| Formula | Space group | Case | Functional | Result |
|---|---|---|---|---|
| gaseous SiMe3(hfac)⁺ | - | doublet, in loosely held pieces, cation of: (hexafluoroacetylacetonato)trimethylsilane | ωB97X-D3(BJ) | distance between the closest pair of silicon and carbon atoms 1.827 Å; distance between the closest pair of silicon and oxygen atoms 1.725 Å |
| carborundum | F$\bar{4}$3m, #216 | under (110)[001] shear, all other stress components relaxed | r2SCAN | shortest Si–C bond length at peak stress among bonds present in the unstrained crystal 1.8 Å; longest Si-C distance at maximum stress among pairs that are neighbours in the undeformed lattice 2.22 Å |